otherwise H-covered Si(110), reaction SiH3Cl(g) → SiH3* + Cl* (dissociative adsorption) at two top atoms that surface each other across a trough (bare Si and bare Si), 1.25 nm² cell by RPBE//r²SCAN+rVV10 (remark: not checked against measurements) -> adsorption energy of the reactant before it reacts (negative values mean binding) 0.15 eV, ΔE_rxn from the separated reactants to the product -1.64 eV
hydrogen-passivated Si₀.₅Ge₀.₅(100)-2×1 surface with a single H bonded to every dimer atom, etch step (*Ge)2(*GeH)SiH + HF(g) → (*Ge)(*GeH)SiHF + *GeH (HF breaking the Si-Ge back bond), at the silicon atom that originally has one 1.49 Å Si-H bond and 2.38, 2.39 and 2.45 Å Si-Ge bonds, losing the 2.39 Å bond, 1.22 nm² per cell by rev-vdW-DF2//r²SCAN+rVV10 (remark: not checked against measurements; one random arrangement of the alloy) -> ΔE_ads prior to reaction (< 0 when bound) -0.21 eV, reaction energy ΔEr (product relative to isolated reactants) -0.41 eV
β-Si3N4(0001) with 6.0 NH2 and 6.0 NH per nm², etch step (*N)2(*NH)Si(OH) + HCOOH(g) → (*N)(*NH)Si(OCHO)(OH) + *NH (HCOOH breaking the Si-N back bond (to *N)), 1.50 nm² cell by HSE06-D3(BJ)//r²SCAN+rVV10 (remark: not checked against measurements) -> ΔE_ads prior to reaction (< 0 when bound) -0.69 eV, reaction energy ΔEr (product relative to isolated reactants) 1.14 eV, relative energy of the product at the best site found (separated reactants as zero) 0.35 eV
α-cristobalite SiO₂(101) surface with a coverage of 4.9 F/nm², etch step (*O)2SiF2 + CH3F(g) → (*O)SiF3 + *OCH3 (CH3F breaking the Si-O back bond; once the site has reacted with 1 HF), simulation box with 1.63 nm² in-plane area by HSE06-D3(BJ)//r²SCAN+rVV10 with a CCSD(T) cluster correction (remark: not checked against measurements) -> ΔE_ads prior to reaction (< 0 when bound) -0.24 eV, reaction energy ΔEr (product relative to isolated reactants) -0.29 eV
HfO₂(001) (monoclinic phase, bare surface), etch step Br2(g) → Br (on 1 Hf and 1 O) + Br (on 2 Hf) (Br2 breaking its Br-Br bond), periodic surface cell, 1.06 nm² in area by ωB97M-V//r²SCAN+rVV10 (remark: not checked against measurements; the surface is metastable, as it has a lower form) -> ΔE_ads before reaction (negative if bound) -1.16 eV, ΔE from the separated reactants to the product -1.54 eV
(111) face of germanium capped with bromine atoms, reaction H(g) + Br* → HBr(g) (abstraction by a radical) at a surface Ge atom, slab model with a 1.25 nm² lateral cell by HSE06-D3(BJ)//r²SCAN+rVV10 (remark: not checked against measurements) -> adsorption energy of the reactant before it reacts (negative values mean binding) -0.02 eV, energy of the separated products relative to the separated reactants -0.65 eV, energy of the adsorbed products relative to the separated reactants, before desorption -1.07 eV, product desorption energy 0.42 eV